| Formula | Space group | Case | Functional | Result |
|---|---|---|---|---|
| PdPt2Si2 | P4/mbm | - | PET-OMat-S (machine-learned potential) | elastic constant C44 28.94 GPa; highest zone-centre vibration of the computed cell 406.2 cm⁻¹; Poisson's ratio (Hill average) 0.409; longitudinal speed of sound in a polycrystal 4.316 km/s; transverse speed of sound in a polycrystal 1.692 km/s; elastic Debye temperature 233.0 K |
| (110) tetragonal ScHfAu₄ surface | P4/mmm, no. 123 | slab thickness = 5.0 Å | PET-OMAD-S (machine-learned potential) | surface energy 1.2 J/m2 |